First-principles data

According to GGA-PBE, trigonal ScInAlN3 in P3m1 has a lowest optical phonon at the zone centre (negative if imaginary) of 126.0 cm⁻¹, a mean electronic relative permittivity of 8.312, a long-wavelength refractive index (mean over directions) of 2.883 and a birefringence (extraordinary less ordinary index) of 0.010. At the PW91 level, tetragonal CdHgTe2 in P4/mmm shows a volume of 28.8 Å³/atom. According to GGA-PBE, monoclinic Cd2VAsO7 in C2/m (C2/m order with 100% unlike pairs) has a mean electron mass of 1.91 m_e. According to PBE+U, tetragonal Pb3ZrTi2O9 in P4mm (+0.75% biaxial strain in the (001) plane) has a mean electron mass of 1.07 m_e. At the WC level, SnSi9 in R3m (on the lattice of GeSi9) shows a density of states within about 0.2 eV of the Fermi level of 0.092 states/eV per atom. At the PET-MAD-S 1.6 (machine-learned potential) level, orthorhombic SnGeSi6 in Amm2 (+1.6% uniaxial strain along [010]) shows a volume of 22.3 Å³/atom. At the revPBE+D3(BJ) level, orthorhombic In3GaN3As in Amm2 (+1.5% shear strain between [001] and [100]) shows an energy relative to the unstrained cell of 0.614 meV/atom and a shear stress of 0.756 GPa. At the GGA-PBEsol level, CaAl2HfO6 in Imm2 (+1.2% uniaxial strain along [100]) shows a lattice constant a of 5.272 Å, a lattice constant b of 7.376 Å, a lattice constant c of 5.118 Å, a density of 6.149 g/cm³, a mean distance to the nearest neighbour of 1.935 Å and a shortest distance from Hf to its first shell of neighbours of 2.045 Å. At the MEAM (force field) level, orthorhombic MnFe2Co4Ni5 in Pmmm (+2.4% uniaxial strain along [001]) shows an energy relative to the unstrained cell of 3.368 meV/atom and a uniaxial stress, positive in tension of 4.060 GPa. According to GGA-PBEsol, tetragonal RbInS2 in I4/mcm has an elastic Debye temperature of 206.3 K. According to SevenNet-0 (machine-learned potential), a sheet of InSe has a mean in-plane Young's modulus of the sheet of 33.41 N/m. According to r²SCAN, Ru3PtNi8 in C2/m (on the lattice of Fe3PtNi8) has a density of states within about 0.4 eV of the Fermi level of 1.551 states/eV per atom.